Simulation summary

GFN1-xTB (tight binding) gives ordered InSb₀.₂₅P₀.₇₅ (P4̄3m, No. 215) a K_0 of 62 GPa.

PET-OMat-S (machine-learned potential) predicts that Ni₃FeB₄ (Pm, No. 6) has a mean atomic volume of 8.0 Å³/atom.

As measured, K (Im-3m) has a C44 of 1.9 GPa (cubic, single crystal, 298 K, adiabatic) and a Poisson's ratio of 0.352. revPBE gives potassium metal (Im3̄m, No. 229) a c44 of 2.49 GPa and a ν_VRH of 0.337.

PET-OMAD-S (machine-learned potential) predicts that Zr₅HfN₆ (C2/m, No. 12) (+1.5% biaxial strain in the (010) plane, other dimensions held) has a strain energy of 8.859 meV/atom and a mean biaxial stress (tension positive) of 7.827 GPa.

r2SCAN gives Nb₂PbBaO₆ (I4/mmm, No. 139) an electronic density of states near the Fermi level (within about 0.4 eV) of 0.300 states/eV per atom.

MACE-MPA-0 (machine-learned potential) gives Ga₂AgAu (Fm3̄m, No. 225) a lowest optical-branch frequency at the BZ center (negative for an imaginary mode) of 55.10 cm^-1.

PBEsol predicts that iron monoboride (Pnma, No. 62) (-2% biaxial strain in the (010) plane) has a longest Fe bond length in the first coordination shell of 2.125 Å and a strain perpendicular to the (010) plane of 2.735 %.

HSE06 gives ordered Cu₂Ge₀.₅Si₀.₅O₄ (I4̄, No. 82) a max. atomic spin moment m_s of 0.798 μB.

PBEsol gives Mo₂NbEr (P2/m, No. 10) (on the lattice of ZrNbMo2) a nearest-neighbor distance averaged over all atoms of 2.733 Å and an average nearest-neighbor distance at the 14-coordinate Er site of 3.007 Å.

PET-OMat-S (machine-learned potential) gives L12 scandium trialuminide (-0.75% biaxial strain in the (001) plane) a mean atomic volume of 17.1 Å³/atom.

PBE0@PBE predicts that GeBiSbS4 (Cm) has a theoretical minimum direct band gap of 0.846 eV.

As measured, unstrained BiMnO3 (phase not stated) has a saturation moment per atom of 0.72 μB (polycrystal, bulk). PBE predicts that bismuth manganite (R3m, No. 160) (-3% biaxial strain in the (11-20) plane) has a total magnetic moment per atom of 0.80 μB per atom.

PBE predicts that antifluorite K2ReBr6 (Fm-3m) (+2.4% biaxial strain in the (001) plane) (remark: not the ground state) has a total magnetic moment per atom of 0.33 μB per atom.

PBEsol predicts that ordered In₀.₅Ga₀.₅Te (I4/mcm, No. 140) (+2.4% uniaxial strain along [001]) has a lowest optical-branch frequency at the BZ center (negative for an imaginary mode) of -29.33 cm^-1.

PET-OMat-S (machine-learned potential) gives PbInMg₁₀ (P6̄2m, No. 189) a c44 of 10.80 GPa.

HSE06@PBE predicts that an ultrathin sheet of BiSbGa₂Te₆ (+1.5% biaxial strain in its plane) has a theoretical energy band gap of 0.85 eV.

PBEsol gives ordered Na₀.₅Li₀.₅YS₂ (P1̄, No. 2) (P-1 order) (remark: doubtful: it relaxed to a cell whose proportions differ from the given one's by over 8%) a hole effective mass (harmonic mean over directions) of 0.582 mₑ and an energy relative to the C2/m ordering of 21.99 meV/atom.

PBE gives Zn₄CdMgO₆ (Cm, No. 8) (-2.4% uniaxial strain along [010]) a unit cell dimension a of 17.67 Å, a b of 3.258 Å, a length of lattice vector c of 5.396 Å, a D_calc of 5.283 g/cm3, a nearest-neighbor distance averaged over all atoms of 2.006 Å and a minimum first-shell distance around Mg of 1.945 Å.

PBE predicts that ordered Ge₀.₃₇₅Si₀.₆₂₅ (Pm, No. 6) (-0.8% uniaxial strain along [100]) (remark: doubtful: the gap is so narrow that the bands may be inverted) has an average electron effective mass of 0.29 mₑ.

r²SCAN+rVV10 predicts that an ultrathin sheet of germanium monoselenide (-1.5% biaxial strain in its plane) has an EA of 3.25 eV.

PBE+D3(BJ) predicts that HfZrSnSe6 (P3m1) (+2% biaxial strain in the (0001) plane, other dimensions held) has a theoretical energy band gap of 0.26 eV.

PBE predicts that ordered Mg₀.₁₂₅Zn₀.₈₇₅O (Pm, No. 6) (-0.8% biaxial strain in the (010) plane) has a mean atomic volume of 12.3 Å³/atom.

PBEsol gives Al₂SiO₅ (C2/c, No. 15) a smallest separation between any aluminum atom and another atom of 1.790 Å.

revTPSS gives BiNaF₂I₂ (P4mm, No. 99) an average electron effective mass of 0.33 mₑ.

PBEsol+D3(BJ) gives Cd2TeSe (P-4m2) (-4.5% biaxial strain in the (001) plane) a strain energy of 16.44 meV/atom and a mean biaxial stress (tension positive) of -2.003 GPa.

revPBE+D3(BJ) gives ordered In₀.₅Al₀.₅As₀.₅Sb₀.₅ (Pmm2, No. 25) a theoretical minimum direct band gap of 0.369 eV.

MACE-MPA-0 (machine-learned potential) predicts that Al₂Ru₃Nb (Cmmm, No. 65) (+1.2% uniaxial strain along [001]) has a strain energy of 2.141 meV/atom and a stress along the uniaxial loading direction (positive for tension) of 3.871 GPa.

revPBE predicts that hexagonal Mg2Ni (P6222) has an electronic density of states near the Fermi level (within about 0.4 eV) of 0.508 states/eV per atom.

When unstrained CdF2 (fluorite, Fm-3m) is measured, the static permittivity is 8.33 (298 K). PBEsol predicts that fluorite cadmium(II) fluoride (Fm3̄m, No. 225) (-3% uniaxial strain along [110]) has an ε(0) of 8.1.

PBE gives NbW₂CN₂ (Pm, No. 6) (on the lattice of Ta2NbCN2) a theoretical energy band gap of 0.00 eV.

r2SCAN predicts that InCu (P6̄m2, No. 187) has a D_calc of 8.423 g/cm3, a nearest-neighbor distance averaged over all atoms of 2.749 Å, a unit cell dimension a of 3.130 Å, a length of lattice vector c of 4.144 Å and an average nearest-neighbor distance at the 12-coordinate Cu site of 2.940 Å.

rev-vdW-DF2 predicts that ordered MoS₀.₂₅Se₀.₂₅Te₁.₅ (P3m1, No. 156) (-1.6% biaxial strain in the (0001) plane) has a theoretical minimum direct band gap of 0.531 eV.